Simulation summary

crystal; case; method; remark; result
O vacancy with added 2 H near the interface of SiO2 on Si(001) (model 3); depth in Si = 0.3 Å, relative to interface 1; HISS; "one site in one model; one charge is only metastable; the same calculation in HSE06 missed its lab check"; "(+2/0) charge transition level above the Si VBM -0.55 eV; (+1/0) charge transition level above the Si VBM -1.40 eV"
hydroxylated m-HfO2(-111) with terminal and bridging OH coverages of 2.3 and 2.3 nm⁻²; "V atom (in Cl2OV; bonded to O and 2 Cl, and to 2 O of the surface) of the adsorbed product of the step O-H* + VOCl3 → O-VOCl2* + HCl, at a coverage of 0.76/nm²"; r²SCAN ΔSCF on r²SCAN+rVV10 geometries; "not checked against measurements; the product may have lower forms; less sure, as electrons probably drifted into a level that the hole pulls down; less sure for a transition metal in a compound"; "ΔBE(V 2p3/2) vs. V bonded to O and 3 Cl in VOCl3(g) -2.11 eV; final-state relaxation contribution to the V 2p3/2 core-level binding-energy shift vs. gaseous VOCl3 (V bonded to O and 3 Cl) -1.74 eV"
aqueous cleavage of the Si-Si bond of Si(NH2)3-SiH3 (a cluster model of silicon-rich nitride) by water; 3 additional explicit water molecules, pure water, associative mechanism; ωB97M-V/SMD//B3LYP-D4; this method missed its lab check; G(product complex) − G(separated reactants) at 25 °C -125.9 kJ mol⁻¹
4H-carborundum; complex of Si-site vanadium and C-site F, 4H polytype, charge +1, spin 3/2, on the hexagonal site of C and the quasi-cubic site of Si, about C1 symmetry, nucleus: Si with 4 C at 1.85 to 1.89 Å, 3.16 Å from the atom with the most spin; DD-PBE0 on HSE06 geometries; "this charge is never the stable one; a state with opposed spins is lower; the ground state is unsure; the isotropic part lacks core polarization"; "Si-29 contact hyperfine constant -11.3 MHz; ²⁹Si anisotropic HFCC A_aniso (A∥ = A_iso + 2A_aniso) -0.74 MHz"